DFT results

RPBE at r2SCAN's lattice run on wurtzite AlN (space group P63mc), H at an interstitial site, q = -1, C3v finished: mean distance from H to 3 Al neighbours (for the defect's H) = 1.758 Å